Computed values

one N atom replacing one O atom in amorphous In-Ga oxide (In:Ga atomic ratio 1:2), at an O site originally bonded to Ga at 1.88 Å, Ga at 1.94 Å, Ga at 2.03 Å, Ga at 2.07 Å
functional: r2SCAN
remark: a learned potential made the glass; not checked against measurements, and a related check on crystals missed; a single hole may be bound too weakly; one site in one model
effective correlation energy U: -0.14 eV

Si_2O≡Si• center near the interface in model 2 of HfO2/SiO2 on Si(001), 0.6 Å into the Si from interface 1, the upper (001) face of Si against SiO2
functional: HISS
remark: one site in one model; the same calculation in HSE06 failed its lab check
effective correlation energy U (charge 0): 1.09 eV

(O2)_i in amorphous In–Ga–Zn–O (In:Ga:Zn = 2:1:2), at a site beside a void where it rests at charge 0 as a triplet O2 molecule, with O bonded to In at 2.57 Å, and O bonded to no metal
functional: HISS
remark: a learned potential made the glass; not checked against measurements, and a related check on crystals missed; one site in one model
effective correlation energy U: 0.51 eV

oxygen interstitial defect in a-In-Ga-O, In/Ga = 1/1, mean over sites
functional: HSE06 (relaxed in HSE06)
remark: a learned potential made the glass; not checked against measurements, and a related check on crystals missed
effective correlation energy U: -0.67 eV

interstitial H near the interface of Si3N4 on the polar faces of GaN, 5.4 Å into the GaN from interface 2, the N face, (000-1), of GaN against Si3N4, bonded to 1 Ga + 1 N at charge +1, bonded to 3 Ga at charge -1
functional: HSE06
remark: one site in one model; the H stays a proton, with its electrons on the stack's own atoms; this method missed its lab check
effective correlation energy U (charge 0): -1.41 eV

interstitial O near the a-HfO2/a-InGaZnO4 interface, 3.9 Å into the amorphous HfO2 from interface 1, bonded to 3 Hf + 1 O at charge +2, bonded to 3 Hf at charge -2
functional: HSE06
remark: one site in one model; not converged with the cell's size; this method missed its lab check
effective correlation energy U (charge +1): 0.78 eV
effective correlation energy U (charge 0): 0.86 eV

O-O dimer formed by self-trapped holes (peroxide, defect charge +2) in a-InGaZnO4 prepared at a cooling rate of 270 K/ps, on atoms within a few Å of an O site at the top of the valence band, originally bonded to Ga at 1.86 Å, Zn at 1.93 Å, In at 2.09 Å
functional: HISS
remark: a learned potential made the glass; not checked against measurements, and a related check on crystals missed; a single hole may be bound too weakly; one site in one model
effective correlation energy U: -0.87 eV

O interstitial in amorphous In-Ga-Zn-O (In:Ga:Zn = 3:2:1), at a site where it rests at charge 0 as a peroxide ion, with O bonded to In at 2.13 Å, and O bonded to In at 2.26 Å, In at 2.36 Å, In at 2.37 Å
functional: r2SCAN
remark: a learned potential made the glass; not checked against measurements, and a related check on crystals missed; a single hole may be bound too weakly; one site in one model
effective correlation energy U: -0.97 eV

an interstitial O2 molecule in amorphous In-Ga-Zn oxide (In:Ga:Zn = 10:1:1), at a site beside a void where it rests at charge 0 as a triplet O2 molecule, with O bonded to no metal, and O bonded to In at 2.43 Å
functional: DD-PBE0
remark: a learned potential made the glass; not checked against measurements, and a related check on crystals missed; one site in one model
effective correlation energy U: 0.33 eV

an interstitial O2 molecule in amorphous Ga-Zn oxide (Ga:Zn = 1:1), at a site beside a void where it rests at charge 0 as a triplet O2 molecule, with O bonded to Zn at 2.46 Å, and O bonded to no metal
functional: DD-PBE0
remark: a learned potential made the glass; not checked against measurements, and a related check on crystals missed; one site in one model
effective correlation energy U: -0.24 eV

a-Al2O3/a-SiO2 interface with a nearby oxygen vacancy, 0.5 Å into the amorphous Al2O3 from interface 2, at a site bonded to 3 Al
functional: HSE06
remark: one site in one model; includes a wider rearrangement of the stack; not converged with the cell's size; a lower structure may be missing; this method missed its lab check
effective correlation energy U (charge +1): -1.01 eV

interstitial O in amorphous In-Zn oxide (In:Zn = 2:1), at a site where it rests at charge 0 as a peroxide ion, with O bonded to In at 2.11 Å, In at 2.23 Å, and O bonded to Zn at 1.97 Å, In at 2.20 Å
functional: DD-PBE0
remark: a learned potential made the glass; not checked against measurements, and a related check on crystals missed; a single hole may be bound too weakly; one site in one model
effective correlation energy U: -0.77 eV

O2 interstitial in amorphous In-Zn oxide with a cation ratio of In:Zn = 1:3, mean over sites beside voids
functional: HSE06 (relaxed in HSE06)
remark: a learned potential made the glass; not checked against measurements, and a related check on crystals missed
effective correlation energy U: 0.42 eV

an interstitial O2 molecule in amorphous In-Ga-Zn oxide (In:Ga:Zn = 2:1:1), at a site beside a void where it rests at charge 0 as a triplet O2 molecule, with O bonded to no metal, and O bonded to Zn at 2.49 Å
functional: DD-PBE0
remark: a learned potential made the glass; not checked against measurements, and a related check on crystals missed; one site in one model
effective correlation energy U: 0.40 eV

O2 interstitial in amorphous Ga-Zn oxide with a cation ratio of Ga:Zn = 2:1, at a site beside a void where it rests at charge 0 as a triplet O2 molecule, with O bonded to no metal, and O bonded to Zn at 2.49 Å
functional: DD-PBE0
remark: a learned potential made the glass; not checked against measurements, and a related check on crystals missed; one site in one model
effective correlation energy U: 0.22 eV

Si vacancy near the interface of HfO2/SiO2 on Si0.75Ge0.25(001) strained to Si, 1.7 Å into the Si0.75Ge0.25 from interface 1, the upper (001) face of Si0.75Ge0.25 against SiO2, at a site bonded to 1 Ge + 3 Si
functional: HSE06
remark: one site in one model; a nearby site is lower; a lower state of another sort isn't counted; includes a wider rearrangement of the stack; not converged with the cell's size; this method missed its lab check
effective correlation energy U (charge -1): 0.49 eV

near-interfacial C_i defect in the SiO2-on-4H-SiC(11-20) structure, 6.4 Å into the 4H-SiC from interface 1, bonded to 1 C + 2 Si at charge +2, bonded to 1 C + 3 Si at charge -2
functional: HISS
remark: one site in one model; the same calculation in HSE06 missed its lab check
effective correlation energy U (charge +1): 0.78 eV
effective correlation energy U (charge 0): 1.11 eV
effective correlation energy U (charge -1): 0.31 eV

nitrogen substituting for oxygen in amorphous indium gallium zinc oxide (In:Ga:Zn = 4:1:1), at an O site originally bonded to In at 2.08 Å, In at 2.12 Å, In at 2.13 Å
functional: HSE06
remark: a learned potential made the glass; not checked against measurements, and a related check on crystals missed; a single hole may be bound too weakly; one site in one model
effective correlation energy U: 1.11 eV

peroxide-type STH defect (q = +2) in a-InGaZnO (In/Ga/Zn = 1/3/2), on atoms within a few Å of an O site at the top of the valence band, originally bonded to Zn at 1.89 Å, Zn at 1.98 Å, In at 2.04 Å
functional: HSE06
remark: a learned potential made the glass; not checked against measurements, and a related check on crystals missed; a single hole may be bound too weakly; one site in one model
effective correlation energy U: -0.05 eV

Ge-centred dangling bond with Si₂Ge back-bonds near the SiO2/Si0.5Ge0.5(001) interface with Si0.5Ge0.5 at its own relaxed lattice constant, 1.4 Å into the Si0.5Ge0.5 from interface 1
functional: HSE06
remark: one site in one model; this method failed its lab check on Si and SiC
effective correlation energy U (charge 0): 0.58 eV

oxygen interstitial defect in a-In-Zn-O, In/Zn = 5/1, at a site where it rests at charge 0 as a peroxide ion, with O bonded to In at 2.19 Å, In at 2.26 Å, In at 2.37 Å, and O bonded to In at 2.18 Å, Zn at 2.20 Å, In at 2.23 Å
functional: HSE06 (relaxed in HSE06)
remark: a learned potential made the glass; not checked against measurements, and a related check on crystals missed; one site in one model; a lower form of another sort isn't counted
effective correlation energy U: -0.83 eV

peroxide defect (q = +2) formed by hole self-trapping in amorphous In-Ga oxide with In:Ga = 1:5, on atoms within a few Å of an O site at the top of the valence band, originally bonded to Ga at 1.81 Å, Ga at 1.98 Å, In at 2.07 Å
functional: DD-PBE0
remark: a learned potential made the glass; not checked against measurements, and a related check on crystals missed; a single hole may be bound too weakly; one site in one model
effective correlation energy U: -0.35 eV

interstitial O near the a-Al2O3/a-InGaZnO4 interface, 0.5 Å into the amorphous InGaZnO4 from interface 1, bonded to 1 O at charge +2, bonded to 2 Ga + 1 Zn at charge -2
functional: TASK
remark: one site in one model; includes a wider rearrangement of the stack; the defect moves or rebonds away from this site; not converged with the cell's size; the same calculation in HSE06 missed its lab check
effective correlation energy U (charge -1): -0.51 eV

interstitial H near the Si(001)/HfO2 interface, 0.6 Å into the Si from interface 1, the upper (001) face of Si against HfO2, bonded to 1 O at charge +1, bonded to 1 Hf + 1 Si at charge -1
functional: HSE06
remark: one site in one model; its depth differs with its charge; this method missed its lab check
effective correlation energy U (charge 0): -1.69 eV

interstitial H near the Al2O3/GaN(0001) interface, 3.7 Å into the amorphous Al2O3 from interface 1, the Ga face, (0001), of GaN against Al2O3, bonded to 1 O at charge +1, bonded to 1 Al at charge -1
functional: HISS
remark: one site in one model; its depth differs with its charge; the same calculation in HSE06 missed its lab check
effective correlation energy U (charge 0): -3.73 eV

single O vacancy in the near-interface region of an amorphous SiO2/(-201)-oriented β-Ga2O3 structure, 1.4 Å into the amorphous SiO2 from interface 1, at a site bonded to 2 Si
functional: HISS
remark: one site in one model; not converged with the cell's size; the same calculation in HSE06 missed its lab check
effective correlation energy U (charge +1): -1.59 eV

H interstitial near the m-HfO2(001)/a-SiO2 interface, 0.5 Å into the amorphous SiO2 from interface 1, bonded to 1 O at charge +1, bonded to 2 Hf at charge -1
functional: TASK
remark: one site in one model; the H stays a proton, with its electrons on the stack's own atoms; its depth differs with its charge; the same calculation in HSE06 missed its lab check
effective correlation energy U (charge 0): -2.68 eV

interstitial O near the a-SiO2/a-InGaZnO4 interface, 1.7 Å into the amorphous InGaZnO4 from interface 2, bonded to 1 O at charge +2, bonded to 1 Ga + 1 In + 1 Zn at charge -2
functional: TASK
remark: one site in one model; not converged with the cell's size; the same calculation in HSE06 missed its lab check
effective correlation energy U (charge +1): 0.48 eV
effective correlation energy U (charge 0): 1.06 eV
effective correlation energy U (charge -1): -0.53 eV

nitrogen substituting for oxygen in amorphous indium gallium zinc oxide (In:Ga:Zn = 1:2:1), at an O site originally bonded to Ga at 1.82 Å, Ga at 1.87 Å, In at 2.08 Å
functional: HISS
remark: a learned potential made the glass; not checked against measurements, and a related check on crystals missed; a single hole may be bound too weakly; one site in one model
effective correlation energy U: 1.57 eV

a-ZrO2/a-SiO2 interface with a nearby oxygen vacancy, 0.3 Å into the amorphous ZrO2 from interface 1, at a site bonded to 1 Si + 1 Zr
functional: TASK
remark: one site in one model; a lower structure may be missing; the same calculation in HSE06 missed its lab check
effective correlation energy U (charge +1): -1.94 eV

O2 interstitial in amorphous In-Ga oxide with a cation ratio of In:Ga = 2:1, at a site beside a void where it rests at charge 0 as a triplet O2 molecule, with O bonded to In at 2.62 Å, and O bonded to no metal
functional: HSE06
remark: a learned potential made the glass; not checked against measurements, and a related check on crystals missed; one site in one model
effective correlation energy U: 0.33 eV

V_O near the SiO2/Si3N4 interface, 4.1 Å into the amorphous SiO2 from interface 2, at a site bonded to 2 Si
functional: TASK
remark: one site in one model; not converged with the cell's size; the same calculation in HSE06 missed its lab check
effective correlation energy U (charge +1): 0.59 eV
effective correlation energy U (charge 0): 0.30 eV